First-principles data

formula, system, theory, remark, shortest bond length Al-Cl [Å], longest bond length Al-Cl [Å], height above the adsorbate-free surface's top heavy atom [Å]
bare Cu(111) slab, "Al atom (bonded to 4 Cl) of intact adsorbed Al2Cl6, at a coverage of 1.14/nm²", r2SCAN+rVV10, "partly dissociated, with a bond stretched by over 18%; at best metastable, as a reacted form is lower", 2.08, 2.24, 3.6